Calculated properties

We ran PET-MAD-S 1.6 (machine-learned potential) on Hf2ZrTl6Ga3 (space group Fmmm, orthorhombic) and found that its polycrystalline shear wave velocity is 1.719 km s⁻¹ and its elastic Debye temperature θD is 205.0 K.
We ran PBEsol on Nb3MoCo3 (space group P6mm, hexagonal) and found that its polycrystalline shear wave velocity is 3.662 km s⁻¹ and its elastic Debye temperature θD is 505.9 K.